Simulation summary

With r2SCAN+U, we obtain for CoCu3Rb2F12 [C2/m] a calculated full band gap of the gapped spin channel of 0.86 eV. Calculations on Mn12O5F19 [P1] with r2SCAN+U yield a calculated full band gap of the gapped spin channel of 5.31 eV. Calculations on Yb3OSF5 [Pm] with r²SCAN yield a calculated full band gap of the gapped spin channel of 4.68 eV. With r2SCAN+rVV10, we obtain for ThMnKS3 [Cmcm] a calculated full band gap of the gapped spin channel of 2.05 eV. Calculations on PaCe2Ba3P6 [C2/m] with r2SCAN+rVV10 yield a calculated full band gap of the gapped spin channel of 0.78 eV. With r2SCAN+rVV10, we obtain for In2MnBiSe6 [C2/c] a calculated full band gap of the gapped spin channel of 1.54 eV. With r²SCAN, we obtain for Ag2YF6 [Immm] a calculated full band gap of the gapped spin channel of 3.73 eV. With r²SCAN, we obtain for PuPt3K2O12 [R-3m] a calculated full band gap of the gapped spin channel of 1.27 eV.